DFT results

## SrTi$_2$GeO$_6$ (P4/mmm, #123), under 2 GPa pressure
PET-OMat-S (machine-learned potential) results
V/N: 11.9 Å³/atom

## CoRh$_2$Ni$_3$Al$_6$ (Pmm2, #25)
SevenNet-0 (machine-learned potential) results
min. optical phonon freq. at Γ (imag. as negative): 91.22 1/cm

## In2GeSiO7 (Cm)
HSE06@PBE results
theoretical band-gap energy: 4.27 eV

## AlSb (aluminum antimonide), two-dimensional crystal, uniaxial strain of +0.75% in the sheet plane, transverse to the shortest primitive vector
DFT (PBEsol) results
remark: without LO-TO splitting
ω$_{max}$(Γ): 317 1/cm

## ZnS (zinc(II) sulfide) (P6$_3$mc, #186), biaxially strained by +4.5% in the (0001) plane
Stillinger-Weber (force field) results
E$_{strain}$: 25.57 meV atom⁻¹
mean biaxial stress (tension positive): 5.158 GPa

## In3Al4P3As4 (R3m)
DFT (r2SCAN) results
direction-averaged hole mass m$_h$ (harmonic mean): 0.264 mₑ

## CaMn4O8 (R-3m)
DFT (PBEsol) results
net magnetization: 0.77 μ_B/atom

## SnSeTe, sheet
PET-OMAD-S (machine-learned potential) results
mean 2D Young's modulus: 33.93 N/m

## Ti$_4$V$_3$N$_7$ (C2/m, #12)
PET-OMAD-S (machine-learned potential) results
V/N: 8.9 Å³/atom

## Pb$_2$SnSe$_3$ (Immm, #71)
PET-MAD-S 1.6 (machine-learned potential) results
V/N: 28.9 Å³/atom

## wurtzite AlP (P63mc)
hybrid DFT (HSE06) results
theoretical direct gap E$_g$,dir: 3.284 eV
measured: AlP (F-43m): smallest direct gap = 3.62 eV

## Co$_3$Ir (Pmm2, #25), +3% biaxial (001) strain at constant perpendicular cell length
DFT (PBEsol) results
average DOS within approximately ±0.2 eV of the Fermi level: 1.132 states/eV per atom
spin polarisation of the electronic states near the Fermi level: -32.36 %
max. atomic spin moment m$_s$: 1.895 μ_B

## Co$_3$Ni$_5$Si$_8$ (Pm, #6), uniaxial strain ∥ [001]: +1%
DFT (PBE) results
maximum first-shell bond length around cobalt: 2.749 Å
average transverse strain: -0.392 %

## phenacite-type germanium(IV) nitride, biaxially strained by -1.2% in the (0001) plane
DFT (PBEsol) results
remark: doubtful
E$_{strain}$: 5.123 meV atom⁻¹

## Sc3InN4 (P-43m), +1% biaxial strain in the (111) plane
PBEsol0 results
theoretical direct gap E$_g$,dir: 3.951 eV

## SiC (silicon carbide) (Cm, #8), uniaxial strain ∥ [010]: +0.8%
Tersoff (force field) results
remark: doubtful: it relaxed to a cell whose proportions differ from the given one's by over 8%
E$_{strain}$: 0.548 meV atom⁻¹
axial stress under uniaxial loading (tensile positive): 1.954 GPa

## Ga$_4$PAs$_3$ (R3m, #160), uniaxial strain ∥ [0001]: -3%
PET-OMAD-S (machine-learned potential) results
E$_{strain}$: 7.635 meV atom⁻¹
axial stress under uniaxial loading (tensile positive): -3.719 GPa

## w-boron nitride (P6$_3$mc, #186), biaxially strained by -0.75% in the (0001) plane
DFT (PBE) results
theoretical band-gap energy: 5.25 eV
measured: unstrained BN (adamantine): band gap = 6.5 eV (300 K)

## Mg$_2$SnSiO$_6$ (Cc, #9)
AM05 results
remark: doubtful
direction-averaged hole mass m$_h$ (harmonic mean): 3.284 mₑ

## ZrSiS (zirconium silicon sulfide) (P4/nmm, #129), biaxially strained by -1.2% in the (001) plane
DFT (PBE) results
E$_{strain}$: 4.431 meV atom⁻¹
mean biaxial stress (tension positive): -3.486 GPa

## Mg4AsI5 (P-62m)
DFT (PBEsol) results
E$_{form}$: -0.96 eV atom⁻¹

## Pt2MnSe3 (P-3m1), on the lattice of Pt2HgSe3
DFT (PBEsol) results
average DOS within approximately ±0.4 eV of the Fermi level: 0.331 states/eV per atom
spin polarisation of the electronic states near the Fermi level: -44.27 %
max. atomic spin moment m$_s$: 4.365 μ_B

## NaMn$_3$Ru$_4$O$_{12}$ (Im$\bar{3}$, #204)
DFT (r2SCAN) results
net magnetization: 0.90 μ_B/atom

## BiRu2AsO6 (R3), at 3 GPa
DFT (PBEsol) results
cell length a: 5.599 Å
lattice parameter c: 12.46 Å
ρ$_{calc}$: 8.575 g/cm³
mean nearest-neighbour (NN) spacing: 2.036 Å
smallest first-neighbour distance of bismuth: 2.330 Å
maximum first-shell bond length around bismuth: 2.454 Å

## YNiC$_2$ (Amm2, #38)
LAK results
average DOS within approximately ±0.2 eV of the Fermi level: 0.277 states/eV per atom
Fermi velocity averaged over the Fermi surface: 3.982 10⁵ m/s

## Al$_3$B$_5$N$_8$ (Pmm2, #25), under 4.5 GPa pressure
DFT-LDA results
V/N: 9.0 Å³/atom

## AlN (F-43m), -1% biaxial strain in the (111) plane
DFT (PBEsol) results
E$_{strain}$: 3.398 meV atom⁻¹
mean biaxial stress (tension positive): -5.127 GPa

## Pb2SnZrO6 (P4/mmm)
DFT-LDA results
conduction-band effective mass: 0.28 mₑ

## bcc vanadium
SCAN results
average DOS within approximately ±0.2 eV of the Fermi level: 1.692 states/eV per atom
Fermi velocity averaged over the Fermi surface: 4.097 10⁵ m/s

## RuPBr (P-6m2)
rVV10 results
cell length a: 3.556 Å
lattice parameter c: 12.09 Å
ρ$_{calc}$: 5.318 g/cm³
mean nearest-neighbour (NN) spacing: 2.574 Å
smallest first-neighbour distance of bromine: 2.749 Å
maximum first-shell bond length around bromine: 2.749 Å

## Ge$_3$Si$_3$N$_8$ (P$\bar{6}$, #174), -2.25% biaxial (0001) strain at constant perpendicular cell length
PET-OMAD-S (machine-learned potential) results
E$_{strain}$: 18.06 meV atom⁻¹
mean biaxial stress (tension positive): -11.57 GPa

## BaSc$_2$TiO$_6$ (R32, #155), under 10 GPa pressure
PBE+U results
theoretical band-gap energy: 2.13 eV